Computed values

| Compound | Space group | Functional | Remark | Result | experiment |
|---|---|---|---|---|---|
| K3Ca2La3S8 | R-3m | r2SCAN meta-GGA | - | net spin moment 0.00 μB per atom | - |
| ScCu3Sr4O8 | I4/m | a study of an altermagnet's splitting in HSE06 (with r2SCAN+U's k-mesh correction) | from a coarse k-mesh | HSE06 mean altermagnetic band splitting 0.119 eV | - |
| NbMnPb2O6 | P1 | r2SCAN+U+rVV10 | - | net spin moment 0.00 μB per atom | - |
| GdNbH8 | C2/c | r2SCAN meta-GGA | - | calculated bandgap energy 0.00 eV | - |
| ReTiRa2O6 | Cmm2 | r2SCAN+U | - | net spin moment 0.00 μB per atom | - |
| AgHgSI | P212121 | HSE06 hybrid DFT | - | calculated bandgap energy 2.28 eV | - |
| TlSrI3 | R3c | GGA-PBE | - | ΔE_f -1.30 eV per atom | - |
| Ti2SrO4 | Cmcm | r2SCAN+U | - | net spin moment 0.00 μB per atom | - |
| Ta6SiC2 | I4/mcm | r2SCAN meta-GGA | - | ΔE_f -0.31 eV per atom | - |
| ZnCo7 | Fm-3m | r2SCAN meta-GGA | - | ΔE_f 0.05 eV per atom | - |
| MnBeCl4 | Cmcm | r2SCAN+U | - | volumetric mass density 2.65 g/cm^3; decomposition energy (negative if stable) 50 meV atom⁻¹ | - |
| Ca3Th3Sb2Se6 | R3 | r2SCAN+rVV10 | - | volumetric mass density 6.87 g/cm^3; decomposition energy (negative if stable) 122 meV atom⁻¹; cohesion energy 5.20 eV per atom | - |
| Fe4MnLi3O8 | P-42m | r2SCAN meta-GGA | - | volumetric mass density 4.83 g/cm^3; cohesion energy 4.91 eV per atom; D(E_F) 0.34 per eV per atom | - |
| Al2MgTe4 | I-4 | HSE06 with spin-orbit coupling | - | minimum direct gap minus fundamental gap from HSE06 with spin-orbit coupling 0.04 eV; HSE06 band gap reduction due to spin-orbit coupling 0.28 eV | - |
| LaTiSbO | P4/nmm | r2SCAN+rVV10 | - | average volume per atom 21.7 Å^3/atom | - |
| HgI2 | Pnma | r2SCAN+D4 | - | ΔE_f -0.34 eV per atom | HgI2 (α (red, tetragonal), P42/nmc): formation enthalpy -0.3641 eV/atom (298.15 K) |